Calculated properties

* LaCu$_{2}$Si$_{2}$ (Fmmm): DFT (PBEsol) density of states N(E) averaged over approximately E$_{F}$ ± 0.4 eV 0.274 states/eV per atom, arithmetic mean of the Voigt and Reuss shear moduli 73.52 GPa, Hill Young's modulus E$_{H}$ 183.0 GPa, polycrystalline Poisson's ratio ν (Hill average) 0.245, longitudinal acoustic velocity (polycrystalline average) 5.804 km/s, aggregate shear-wave velocity V$_{S}$ 3.374 km/s
* BaCuBiSe3 (P21/m), (010) surface, 6.2 Å film: MACE-MPA-0+D3(BJ) (machine-learned potential) surface energy per unit area 0.70 J m⁻²
* Hf$_{2}$Ti$_{4}$In$_{3}$ (C2/m), neutral antisite indium on the titanium sublattice (next to 2 Hf, 4 In and 6 Ti), supercell size: 27 atoms, reference: pure elements: r2SCAN+SOC (remark: doubtful: it includes the strain energy of another functional's geometry) ΔE$_{f}$ -0.11 eV
* zircon lutetium orthovanadate: SCAN+rVV10 onset of the high-absorption region (α ≥ 10/μm) 3.996 eV, reflectivity R(λ = 589 nm) 15.53 %, index of refraction at 589 nm 2.300, optical extinction coefficient at a wavelength of 589 nm 0.000, index of refraction at 193 nm 2.295, optical extinction coefficient at a wavelength of 193 nm 1.094